Computed values

compound & symmetry & system & theory & remark & result \\
\hline
BN & F4̄3m, cubic & Na substitutional on B, charge state +1, 3 unpaired electrons, free-carrier scattering neglected, defect concentration 1 × 10²⁰ cm⁻³ & HSE06 (partly with r²SCAN force constants) + T-matrix and Boltzmann transport & the same calculation in r2SCAN missed its lab check on dopants that give free carriers; the defect's scattering is probably a little low; leaves out scattering by the defect's spin or reorientation; from a small supercell, whose images affect the defect strongly & reduction of the lattice thermal conductivity at 300 K 60 %; added thermal resistivity at 300 K 1.7 m K/kW \\
zinc-blende GeSi & F-43m & Fe on Ge's site, ordered model, neutral, 1e20 defects/cm³ & HSE06 (partly with r²SCAN force constants) + T-matrix and Boltzmann transport & the same calculation in r2SCAN missed its lab check; from a small supercell, whose images affect the defect strongly; the real, disordered material conducts heat much less well & reduction of the lattice thermal conductivity at 300 K 38 %; added thermal resistivity at 300 K 4.6 m K/kW \\
monoclinic Ga₂O₃ & - & vacancy on the O sublattice, threefold-coordinated O site with two octahedral Ga neighbors, charge state +2, free-carrier scattering neglected, defect concentration 1×10²⁰ cm⁻³, directionally averaged & PBEsol (partly with r²SCAN force constants) + T-matrix and Boltzmann transport & the same calculation in r2SCAN missed its lab check on dopants that give free carriers; the defect's scattering is probably a little low; probably a little high, from the phonon mesh; a lower structure may have been missed; this charge state may not be the stable one & reduction of the lattice thermal conductivity at 300 K 30 %; added thermal resistivity at 300 K 25 m K/kW \\
monoclinic ZrO₂ & - & Mg substitutional on Zr, direction-averaged, q = -2, n_def = 1e20 cm⁻³, carrier-phonon scattering not included & PBEsol (partly with r²SCAN force constants) + T-matrix and Boltzmann transport & the same calculation in r2SCAN missed its lab check on dopants that give free carriers; the defect's scattering is probably a little low; the host's anharmonic force constants fit less well than usual & reduction of the lattice thermal conductivity at 300 K 14 %; added thermal resistivity at 300 K 15 m K/kW \\
diamond cubic Si & - & substitutional Mn, charge state 0, 3 unpaired spins, defect concentration 1e20 cm⁻³ & HSE06 (partly with r²SCAN force constants) + T-matrix and Boltzmann transport & the same calculation in r2SCAN missed its lab check; leaves out scattering by the defect's spin or reorientation; rough, as its electronic state depends on the k-points & reduction of the lattice thermal conductivity at 300 K 74 %; added thermal resistivity at 300 K 16 m K/kW \\
ZB GaAs & - & H substitutional on As, q = 0, H displaced into an interstitial–vacancy-like geometry, n_def = 1 × 10²⁰ cm⁻³ & HSE06 (partly with r²SCAN force constants) + T-matrix and Boltzmann transport & the same calculation in r2SCAN missed its lab check; from a small supercell, whose images affect the defect strongly; rough, as an atom is too loosely held to be harmonic & reduction of the lattice thermal conductivity at 300 K 71 %; added thermal resistivity at 300 K 53 m K/kW \\
cubic diamond (C) & - & substitutional O, charge state 0, 2 unpaired spins, defect concentration 1e20 cm⁻³ & PBEsol (partly with r²SCAN force constants) + T-matrix and Boltzmann transport & the same calculation in r2SCAN missed its lab check; leaves out scattering by the defect's spin or reorientation; from a small supercell, whose images affect the defect strongly & reduction of the lattice thermal conductivity at 300 K 65 %; added thermal resistivity at 300 K 0.81 m K/kW \\
zinc-blende GaSb & F-43m & Te on Sb's site, charge +1, no free-carrier scattering, 1e20 defects/cm³ & PBEsol (partly with r²SCAN force constants) + T-matrix and Boltzmann transport & the same calculation in r2SCAN missed its lab check on dopants that give free carriers; the defect's scattering is probably a little low; the host's gap nearly or wholly closes in this functional & reduction of the lattice thermal conductivity at 300 K 12 %; added thermal resistivity at 300 K 4.4 m K/kW \\
4H-SiC & - & Ti substitutional on Si, 4H structure, k site of the Si sublattice, charge state 0, n_def = 1e20 cm⁻³, isotropic average & PBEsol (partly with r²SCAN force constants) + T-matrix and Boltzmann transport & the same calculation in r2SCAN missed its lab check; from a small supercell, whose images affect the defect strongly & reduction of the lattice thermal conductivity at 300 K 47 %; added thermal resistivity at 300 K 2.1 m K/kW \\
ZnInGaO4 & R3m & interstitial Mg, ordered model, charge +2, no free-carrier scattering, 1e20 defects/cm³, averaged over directions & r²SCAN + T-matrix and Boltzmann transport & this method missed its lab check on dopants that give free carriers; the defect's scattering is probably a little low; the real, disordered material conducts heat much less well; probably a little high, from the phonon mesh & reduction of the lattice thermal conductivity at 300 K 21 %; added thermal resistivity at 300 K 11 m K/kW \\
ZB InAs & - & Sb substitutional on As, uncharged defects, concentration 1×10^20 cm^-3 & r²SCAN + T-matrix and Boltzmann transport & this method missed its lab check; the host's gap nearly or wholly closes in this functional & reduction of the lattice thermal conductivity at 300 K 19 %; added thermal resistivity at 300 K 9.8 m K/kW \\
zinc-blende BP & F-43m & interstitial Si, neutral, 1e20 defects/cm³ & PBEsol (partly with r²SCAN force constants) + T-matrix and Boltzmann transport & the same calculation in r2SCAN missed its lab check; from a small supercell, whose images affect the defect strongly & reduction of the lattice thermal conductivity at 300 K 65 %; added thermal resistivity at 300 K 3.8 m K/kW \\
β-Si₃N₄ & - & As substitutional on N, As_N at Wyckoff position 6h, q = 0, relaxed off-center, defect concentration 1 × 10²⁰ cm⁻³, orientational average & r²SCAN + T-matrix and Boltzmann transport & this method missed its lab check; may not be converged in the phonon mesh; this method makes the pure crystal's conductivity far too high; a defect's relative effect may be much too large & reduction of the lattice thermal conductivity at 300 K 64 % \\
cubic In₂O₃ & - & Ga substitutional on In, indium site of S₆ point symmetry, charge q = +2, scattering from mobile carriers omitted, [defect] = 1 × 10²⁶ m⁻³ & r²SCAN + T-matrix and Boltzmann transport & this method missed its lab check on dopants that give free carriers; the defect's scattering is probably a little low; rough, as an atom is too loosely held to be harmonic & reduction of the lattice thermal conductivity at 300 K 32 %; added thermal resistivity at 300 K 35 m K/kW \\
B1 MgO & - & Hf substitutional on Mg, 1E20 defects/cc, defect charge +2, free-carrier scattering off & r²SCAN + T-matrix and Boltzmann transport & this method missed its lab check on dopants that give free carriers; the defect's scattering is probably a little low & reduction of the lattice thermal conductivity at 300 K 34 %; added thermal resistivity at 300 K 9.4 m K/kW \\
zincblende AlSb & - & vacancy on the Sb sublattice, 1E20 defects/cc, defect charge +3, free-carrier scattering off & r²SCAN + T-matrix and Boltzmann transport & this method missed its lab check on dopants that give free carriers; the defect's scattering is probably a little low; a lower structure may have been missed; this charge state may not be the stable one & reduction of the lattice thermal conductivity at 300 K 79 %; added thermal resistivity at 300 K 62 m K/kW \\
rutile SnO₂ & - & Zr substitutional on Sn, defect charge q = 0, n_def = 1 × 10^20 cm^-3, orientation-averaged & PBEsol (partly with r²SCAN force constants) + T-matrix and Boltzmann transport & the same calculation in r2SCAN missed its lab check & reduction of the lattice thermal conductivity at 300 K 7.4 %; added thermal resistivity at 300 K 2.1 m K/kW \\
alpha-Al₂O₃ & R3̄c, rhombohedral & Hf substitutional on Al, neutral defect, S = 1/2, concentration 1 × 10²⁰ cm⁻³, directionally averaged & PBEsol (partly with r²SCAN force constants) + T-matrix and Boltzmann transport & the same calculation in r2SCAN missed its lab check; leaves out scattering by the defect's spin or reorientation; may not be converged in the phonon mesh; the force constants are rough; sensitive to a small gap between the defect's levels & reduction of the lattice thermal conductivity at 300 K 31 %; added thermal resistivity at 300 K 12 m K/kW \\
wurtzite AlN & P6₃mc, hexagonal & vanadium substitutional on Al, neutral charge state, spin moment 2 μB, defect density 1×10²⁰ cm⁻³, orientationally averaged & r²SCAN + T-matrix and Boltzmann transport & this method missed its lab check; leaves out scattering by the defect's spin or reorientation & reduction of the lattice thermal conductivity at 300 K 44 %; added thermal resistivity at 300 K 2.3 m K/kW \\
wurtzite InN & - & Mg substitutional on In, direction-averaged, q = -1, n_def = 1e20 cm⁻³, carrier-phonon scattering not included & HSE06 (partly with r²SCAN force constants) + T-matrix and Boltzmann transport & the same calculation in r2SCAN missed its lab check on dopants that give free carriers; the defect's scattering is probably a little low & reduction of the lattice thermal conductivity at 300 K 44 %; added thermal resistivity at 300 K 5.9 m K/kW \\
zinc-blende AlP & F-43m & H on P's site, neutral, H relaxed off the site, like an interstitial beside a vacancy, 1e20 defects/cm³ & PBEsol (partly with r²SCAN force constants) + T-matrix and Boltzmann transport & the same calculation in r2SCAN missed its lab check & reduction of the lattice thermal conductivity at 300 K 62 %; added thermal resistivity at 300 K 20 m K/kW \\
zinc-blende InP & F-43m & Sb on In's site, charge +1, 1 unpaired electron, no free-carrier scattering, 1e20 defects/cm³ & r²SCAN + T-matrix and Boltzmann transport & this method missed its lab check on dopants that give free carriers; the defect's scattering is probably a little low; leaves out scattering by the defect's spin or reorientation & reduction of the lattice thermal conductivity at 300 K 68 %; added thermal resistivity at 300 K 33 m K/kW \\
B4 ZnO & - & Bi substitutional on Zn, direction-averaged, q = +1, n_def = 1e20 cm⁻³, carrier-phonon scattering not included & PBEsol (partly with r²SCAN force constants) + T-matrix and Boltzmann transport & the same calculation in r2SCAN missed its lab check on dopants that give free carriers; the defect's scattering is probably a little low & reduction of the lattice thermal conductivity at 300 K 50 %; added thermal resistivity at 300 K 22 m K/kW \\
α-GaN & - & B substitutional on Ga, defect charge q = 0, n_def = 1 × 10^20 cm^-3, orientation-averaged & r²SCAN + T-matrix and Boltzmann transport & this method missed its lab check & reduction of the lattice thermal conductivity at 300 K 36 %; added thermal resistivity at 300 K 2.3 m K/kW \\